DFT results

## SiGe [P3m1], +1.6% biaxial strain in the (0001) plane
PBE results
lowest ω_opt(Γ) (< 0 if imaginary): 55.29 cm⁻¹

## LaYO3 [P-3m1], +1% biaxial strain in the (10-10) plane, other dimensions held
PBEsol results
lowest ω_opt(Γ) (< 0 if imaginary): 66.47 cm⁻¹

## δ-tungsten mononitride, -0.5% biaxial strain in the (11-20) plane
CHGNet 0.3.0 (machine-learned potential) results
lowest ω_opt(Γ) (< 0 if imaginary): 211.5 cm⁻¹

## GeNbCSn [P3m1]
MACE-MPA-0 (machine-learned potential) results
lowest ω_opt(Γ) (< 0 if imaginary): 32.40 cm⁻¹

## RuFe3Si4 [R3], +1% biaxial strain in the (0001) plane, other dimensions held
PET-OMat-S (machine-learned potential) results
lowest ω_opt(Γ) (< 0 if imaginary): 177.5 cm⁻¹

## Co4AgCu3 [I4/mmm]
SevenNet-l3i5 (machine-learned potential) results
lowest ω_opt(Γ) (< 0 if imaginary): 96.23 cm⁻¹

## tetragonal CGeSi14 [P-42m]
MACE-MPA-0 (machine-learned potential) results
lowest ω_opt(Γ) (< 0 if imaginary): 109.1 cm⁻¹

## PdNi7Si8 [Cm]
GFN1-xTB (tight binding) results
remark: doubtful: it relaxed to a cell whose proportions differ from the given one's by over 8%
lowest ω_opt(Γ) (< 0 if imaginary): 68.97 cm⁻¹

## tetragonal Ba2CaTi3O9 [P4/mmm]
rigid-ion Morse (force field) results
lowest ω_opt(Γ) (< 0 if imaginary): 92.52 cm⁻¹

## cubic titanium(IV) oxide [Fd-3m], at 4.5 GPa
PBE results
remark: doubtful
lowest ω_opt(Γ) (< 0 if imaginary): -121.3 cm⁻¹

## tetragonal strontium dioxide [I4/mmm]
PBEsol results
lowest ω_opt(Γ) (< 0 if imaginary): 40.76 cm⁻¹
orientationally averaged electronic relative permittivity εr,∞: 3.375
long-wavelength index of refraction (isotropic average): 1.837
signed birefringence (nε − nω): 0.073

## RhRu2Ni [P3m1]
PET-OMat-S (machine-learned potential) results
lowest ω_opt(Γ) (< 0 if imaginary): 114.3 cm⁻¹

## rhombohedral potassium metaniobate
SevenNet-0 (machine-learned potential) results
lowest ω_opt(Γ) (< 0 if imaginary): 157.0 cm⁻¹

## trigonal YbMg2Sb2 [P-3m1]
r2SCAN results
lowest ω_opt(Γ) (< 0 if imaginary): 82.07 cm⁻¹

## WMo2N3 [C2/m]
MACE-MPA-0 (machine-learned potential) results
lowest ω_opt(Γ) (< 0 if imaginary): 112.2 cm⁻¹

## rhombohedral GaFe3O6 [R3]
SevenNet-0 (machine-learned potential) results
lowest ω_opt(Γ) (< 0 if imaginary): 137.2 cm⁻¹